Simulation summary

When the band of the antisymmetric deformation of CH3 bonded to Si (2 modes per cell) at the reacting site after the step SiH3CH3(g) → SiH2CH3* + H* (at neighbouring atoms of two dimers in one row (bare Si and bare Ge)) on pristine Si(001)(2×1) (A_cell = 2.4 nm²) is calculated with GGA-PBEsol (remark: not checked against measurements; the product may have lower forms), the out-of-plane IR intensity per cell is 0.0 km/mol.